Q: What does r2SCAN+rVV10 give for TlSnGe<sub>2</sub>Br<sub>8</sub> [P-1, #2]?
A: The volume is 33.2 Å³ per atom.

Task: estimate the r2SCAN+rVV10 result for MgZnSe<sub>2</sub> [P-4m2, #115].
Answer: quadrupole coupling size (Zn) 2.12 MHz, highest NQR line (Zn) 0.635 MHz, field gradient Vzz (Se) -9.45 ×10²¹ V/m² and field gradient's asymmetry (Se) 0.94